Calculated properties

Compound  System  Theory  Remark  Result
H on O's site in a stack of amorphous HfO2 and amorphous SiO2 between TiN(001) electrodes with 1.7 more O per nm²  2.1 Å from the electrode's outer plane at interface 2 (with the amorphous SiO2), at a site bonded to 1 Si + 1 Ti, 8.6×10¹³ per cm²  GGA-PBEsol  one site in one model; not checked against measurements  E_f at the electrode's E_F (H2 and O2 molecule references) 3.98 eV
N_i in an a-ZrO2 stack between TiN(001) electrodes with 5.2 O/nm² in excess  separation of 0.9 Å from the electrode's top atomic plane facing interface 1, areal concentration 8.6×10¹³ cm⁻²  GGA-PBEsol  one site in one model; not checked against measurements  E_f(E_F,electrode) relative to molecular N2 1.61 eV
Mg replacing Hf in the TiN(001)/m-HfO2(010)/TiN(001) stack with 7.5 additional O per square nanometre  N = 9.4×10¹³ cm⁻², m-HfO2 site coordinated to 7 O, 3.1 Å from the electrode's outermost plane at interface 1  LAK  one site in one model; includes a wider rearrangement of the stack; not checked against measurements  formation energy at the electrode Fermi level, referenced to hcp Mg and hcp Hf 2.94 eV
C substituting for O in amorphous Al2O3 sandwiched between Ru(0001) electrodes  in a-Al2O3, 8.7 Å from the outermost atomic plane of the electrode at interface 1, coordinated by 3 Al, 10.5×10¹³ cm⁻²  LAK  one site in one model; the defect moves or rebonds away from this site; includes another atom's leaving its site; includes a wider rearrangement of the stack; not checked against measurements  defect formation energy (DFE) at the electrode's E_F, w.r.t. C(graphite) and molecular O2 7.37 eV
H substituting for O in amorphous HfO2 sandwiched between Ru(0001) electrodes  in a-HfO2, 9.0 Å from the outermost atomic plane of the electrode at interface 1, coordinated by 3 Hf, 10.5×10¹³ cm⁻²  LAK  one site in one model; includes another atom's leaving its site; includes a wider rearrangement of the stack; a lone defect's would differ; not checked against measurements  E_f at the electrode's E_F (H2 and O2 molecule references) 3.52 eV
Al-for-Ta substitution in the TiN(001)/a-Ta2O5/TiN(001) stack (excess O: 5.2 nm⁻²)  2.8 Å from the terminating plane of the electrode at interface 1, local bonding 1 N + 6 O, density per area 8.6×10¹³ cm⁻²  HSE06 hybrid DFT  one site in one model; includes a wider rearrangement of the stack; a hybrid's energy for a metal is a doubtful reference; not checked against measurements  formation energy at the electrode's Fermi level (against fcc Al and bcc Ta) 0.76 eV